Task: estimate the r²SCAN+rVV10 result for Ag₅S₃ (P2₁/m).
Answer: density 6.78 g/cm³, energy above competing phases 50 meV/atom, cohesive energy 3.19 eV/atom and states at Fermi level 0.38 per eV per atom

As measured, MgSiN2 (Pna21) has a band gap of 5.6 eV (X-ray emission and absorption).
Task: estimate the r2SCAN meta-GGA result for orthorhombic MgSiN₂ (Pna2₁).
Answer: calculated band gap 4.76 eV